Computed values

According to RPBE at r²SCAN's lattice, the Sn<sub>Si</sub>–H<sub>i</sub> center in diamond cubic Si (Fd-3m) (charge -1, C3v symmetry, local vibrational mode: the 2nd highest of 2, a bend or wag of H across its bond to Si, 2-fold degenerate) has a harmonic mode frequency ω (64-site supercell, Brillouin zone sampled at one point) of 764 cm⁻¹.

According to DFT (r2SCAN), the N<sub>O</sub>–H<sub>i</sub> center in low quartz (SiO<sub>2</sub>) (charge 0, C1 symmetry, local vibrational mode: the highest of 3, mainly a stretch of N-H) has a ν<sub>harm</sub> of 3494 cm⁻¹, a harmonic wavenumber with deuterium substituted for the hydrogen atom of the defect of 2551 cm⁻¹ and a harmonic vibrational frequency with the defect's ¹⁴N replaced by ¹⁵N of 3486 cm⁻¹.